At the PBE level, the (110) surface of rock-salt ScN (Fm-3m) (9.6 Å film) shows an ionization potential (IP) of 3.41 eV.
At the PBEsol level, HfMoN2(11-20) (P-6m2) (5.9 Å thick) shows an E_vac − EF of 4.00 eV.
According to LDA, the (100) surface of Sn3Se2Te (Immm) (6.5 Å film) has an E_vac − EF of 4.59 eV.
At the HSE03 level, the (100) surface of HfZrTi2O8 (Imm2) (10.1 Å film) shows an ionization potential (IP) of 7.93 eV.
At the PBEsol level, a neutral sulfur vacancy (VS) (next to 3 Ta) in MoS4Ta (P-6m2) (relative to the pure elements, supercell of 24 atoms) (remark: doubtful: it includes the strain energy of another functional's geometry) shows an E_form of 3.01 eV.
According to WC, the (10-10) surface of NiAs-type SnCu (P63/mmc) (7.1 Å film) (remark: doubtful: it includes the strain energy of another functional's geometry) has a surface energy γ of 1.25 J m-2.
At the PBEsol level, a substitutional zinc impurity (ZnW) in W (on 1 of 32 sublattice sites) shows a unit cell dimension a of 3.150 Å, an average distance from the dopant site to its 8 nearest neighbors of 2.750 Å and a change in cell volume per atom of -0.345 %.
At the r²SCAN+SOC level, a tin dopant on an arsenic site (SnAs) in ordered ThAs0.25P0.75 (Im-3m) (on 1 of 4 sublattice sites) (remark: doubtful: it includes the strain energy of another functional's geometry) shows an energy of substitution of 2.48 eV.
According to PBEsol, a (100)-oriented slab of IrW (~11 Å thick, outermost Ir replaced by Rh) has a mean distance to the closest neighbouring atom of 2.651 Å, a vertical height h between the lowest and highest atoms of 8.797 Å and a distance from a substituted site to the nearest host atom in the film of 2.652 Å.
According to PBEsol, GaFe3O6 (R3) has a mean atomic volume of 9.2 Å³/atom.
At the PBEsol level, the (10-11) surface of R8 Si (R-3) (10.4 Å film, hydrogen-capped) shows a slab thickness between the outermost non-H nuclei of 9.374 Å and a smallest separation between two non-hydrogen atoms of 2.322 Å.
At the MACE-MPA-0 (machine-learned potential) level, a neutral niobium vacancy (VNb) (site 4 of 4) in C3Nb4Ta2 (Cm) (relative to the pure elements, supercell of 27 atoms) shows an E_form of 4.33 eV.
At the r2SCAN level, Co3Ta(0001) (R-3m) (4.1 Å thick) (remark: doubtful: it includes the strain energy of another functional's geometry) shows a surface energy γ of 2.48 J m-2.
Experiment gives MgO (Fm-3m) an ionisation energy of 9.1 eV (UPS). According to PBE, h-MgO(11-20) (P63/mmc) (7.0 Å thick) has an ionization potential (IP) of 5.31 eV.
At the PBE0+D3(BJ)-ATM level, a nitrogen dopant on an oxygen site (NO) (site 2 of 2) in ordered In1.5Ga0.5O3 (R3) (on 1 of 24 sublattice sites) shows a calculated maximum bandgap in the neighbourhood of the Fermi energy of 2.938 eV, a calculated HOMO-LUMO energy gap ΔEHL of 2.938 eV, a cell spin magnetic moment of 1 μ_B and a maximum local spin moment of 0.658 μ_B.
At the PET-OMat-S (machine-learned potential) level, ordered PtGe0.5Si0.5 (Pmc21) (remark: without LO-TO splitting) shows a highest optical phonon frequency at Γ of 370 cm-1.